DFT results

r2SCAN+rVV10 run on P-421c Pd4S(001) on P21 HfZrO4(001) [ferroelectric hafnia (100)] finished: minimum atom–atom distance between film and substrate = 2.15 Å, interfacial dipole = -0.372 eV
r2SCAN+rVV10 run on P63/mmc Re(10-10) on Fd-3m MgAl2O4(100), fit 3 finished: minimum atom–atom distance between film and substrate = 1.92 Å
r2SCAN+rVV10 run on Pt2Si(112) [I4/mmm] on AlF3(10-14) [R-3c], lattice match 3 finished: minimum atom–atom distance between film and substrate = 1.80 Å, interfacial dipole = -2.04 eV
r2SCAN+rVV10 run on LaNi2(110) [Fd-3m] on AlAs(110) [F-43m] (remark: this method failed a lab check: work of separation) finished: work of separation = 1.93 J m-2
r2SCAN+rVV10 run on ZrO2(100) [Pca2_1] on Ba2ZrS4(001) [I4/mmm] finished: work of separation = 0.926 J m-2, minimum atom–atom distance between film and substrate = 2.69 Å, interfacial dipole = 1.61 eV
r2SCAN+rVV10 run on CuTe(001) [Pmmn] on CaGeN2(100) [I-42d], lattice match 2 (remark: this method failed a lab check: work of separation) finished: work of separation = 0.460 J m-2
r2SCAN+rVV10 run on Cu(110) [Fm-3m] on La2O2Se(0001) [P-3m1] (remark: this method failed a lab check: work of separation) finished: work of separation = 1.44 J m-2
r2SCAN+rVV10 run on CaCd2P2(10-11) [P-3m1] on BaMg2Sb2(0001) [P-3m1], lattice match 2 finished: work of separation = 0.889 J m-2, minimum atom–atom distance between film and substrate = 2.46 Å, interfacial dipole = -0.0496 eV